Simulation summary

We ran DFT-r2SCAN on Ru₃Ir₇ (C2/m, #12) and found that its ε2 at 3 eV excluding the intraband (Drude) term is 21 and its ε2 at 5 eV excluding the intraband (Drude) term is 6.4.